Calculations on ZrTi3Co2Ni2Ge4 (Pm, #6) (pressurized to 6 GPa) with r2SCAN meta-GGA yield a density of states within about 0.4 eV of the Fermi energy of 0.671 states/eV per atom.
With r2SCAN meta-GGA, we obtain for MgHg2S3 (Cc) a CBM effective mass of 0.14 mₑ.
With mBJ, we obtain for CS2 (Cmce) a reciprocal of the direction-averaged inverse hole effective mass of 2.342 mₑ and a median photon energy of the optical transitions of 4.705 eV.
Calculations on Pb6CdSnS8 (P2/m, #10) with HSE06 hybrid DFT yield a calculated smallest direct gap of 0.532 eV.
Calculations on In6Al2Sb3As5 (R3m) with PET-OMat-S (machine-learned potential) yield a formation energy per atom of -0.19 eV atom⁻¹.
With TASK, we obtain for carbon dioxide (P4_2/mnm, #136) (pressurized to 0.5 GPa) a calculated VBM–CBM gap of 9.25 eV.
Calculations on TiRh4Zn2Ge (P4/mmm, #123) with HSE06 hybrid DFT yield a formation energy per atom of -0.88 eV atom⁻¹.
With r2SCAN meta-GGA, we obtain for CaCo2Si2 (I4/mmm) a formation energy per atom of -0.56 eV atom⁻¹.
Calculations on CsCuF6 (R-3) with PET-MAD-S 1.6 (machine-learned potential) yield a bulk modulus B of 12 GPa.
Calculations on hcp cobalt with PBEsol+DMFT yield a max. long-lived d moment (PM state) of 0.633 μ_B, a max. instantaneous d moment of 1.579 μ_B and a mass enhancement m*/m of 1.991.
Calculations on B2 VRu (Pm-3m) (+2.4% uniaxial strain along [111]) with HSE06 hybrid DFT yield a density of states within about 0.2 eV of the Fermi energy of 1.187 states/eV per atom, a mean magnitude of the group velocity on the Fermi surface of 4.012 10⁵ m/s, an E(ε) − E(0) of 3.033 meV per atom and an axial stress under uniaxial loading (tensile positive) of 4.323 GPa.
Calculations on CoNi4Ru2Ge4 (P3m1, #156) with r2SCAN meta-GGA (remark: doubtful: it includes the strain energy of another functional's geometry) yield a formation energy per atom of -0.10 eV atom⁻¹.
Calculations on TiNbAlC (P-3m1, #164) (P-3m1 atomic arrangement with 17% mixed pairs) with r2SCAN meta-GGA yield a formation energy per atom of -0.74 eV atom⁻¹.
Calculations on Ti7InN2 (Fm-3m, #225) with DFT (PBEsol) yield a density of states within about 0.2 eV of the Fermi energy of 1.044 states/eV per atom, a VRH shear modulus G of 75.08 GPa, an isotropic Young's modulus in the Voigt–Reuss–Hill (VRH) scheme of 196.6 GPa, an elastic modulus C11 of 274.8 GPa, an elastic modulus C12 of 119.9 GPa and an elastic modulus C44 of 73.56 GPa.
With r2SCAN meta-GGA, we obtain for Ag2Cu4Pt (Imm2, #44) (+3.6% [100] uniaxial strain, lateral dimensions fixed) a calculated VBM–CBM gap of 0.00 eV.
With r²SCAN+rVV10, we obtain for KAlHf2O6 (Amm2, #38) a CBM effective mass of 0.50 mₑ.